Simulation summary

compound  case  method  remark  dTS(Mo–Cl), reacting atoms [angstrom]  dTS(Mo–W), reacting atoms [angstrom]  dTS(Cl–W), reacting atoms [angstrom]
clean W(110) surface  reaction MoO2Cl2 → MoO2Cl* + Cl* at a full inhibitor layer of aniline (bound by aniline → C6H6N* + ½ H2; 2.0 per nm²), less one molecule per cell,, cell footprint 1.48 nm²  r2SCAN+rVV10  an unconfirmed saddle  2.88  2.71  2.60